Computed values

We ran hybrid DFT (HSE06) on the N₂TiW (112̄0) surface (No. 156) (6.1 Å film) and found that its calculated band gap is 0.00 eV.
When AlNY₃ (No. 63) is calculated with vdW-DF3-opt2, the calculated band gap is 0.00 eV.